Simulation summary

r2SCAN+rVV10 run on K2TlGaCl4 (P2/m, no. 10) finished: atomic volume = 30.1 Å^3/atom
r2SCAN run on Pd8In2Sn (C2/m, no. 12) finished: atomic volume = 16.2 Å^3/atom